According to r2SCAN, a Zn atom (neighbours O at 1.94, 1.98 and 2.05 Å; H at 1.66 Å; nearest metal Zn at 2.84 Å; 1.66 Å from the defect) at an O vacancy holding two H (charge 0; as two H on metals; the missing O was bonded to 2 Ga and 1 Zn; nearest metals Ga at 1.8 Å, Zn at 2.0 Å, Ga at 2.8 Å, Zn at 3.2 Å and Zn at 3.3 Å) in amorphous GaZnO_x (Ga/Zn = 1/5) (remark: such values missed their lab check; a learned potential made the glass; includes a lasting rearrangement of the glass) has a quadrupole coupling C_Q of ⁶⁷Zn of 14.9 MHz and a field-gradient asymmetry η of 0.27.
At the r2SCAN level, a Zn atom (bonded to 4 O; 2.44 Å from the defect) at interstitial H (charge +1; as a hydroxyl; nearest metals Zn at 2.4 Å, Zn at 2.5 Å, Ga at 2.6 Å, Zn at 2.7 Å and Ga at 3.4 Å) in amorphous GaZnO_x (Ga/Zn = 1/2) (remark: such values missed their lab check; a learned potential made the glass; includes a lasting rearrangement of the glass) shows a quadrupole coupling C_Q of ⁶⁷Zn of -5.1 MHz and a field-gradient asymmetry η of 0.53.